Pt2RuTiSi5 (space group No. 156)
functional: WC
average DOS within approximately ±0.2 eV of the Fermi level: 0.363 states/eV per atom

FeKO3 (space group No. 221)
functional: HSE06 hybrid DFT
maximum local spin moment: 3.403 μ_B
Poisson's ratio (Voigt–Reuss–Hill average): 0.212
longitudinal wave velocity of the polycrystalline aggregate: 7.438 km/s
vt (polycrystal): 4.495 km/s
Debye temperature derived from elastic moduli: 661.1 K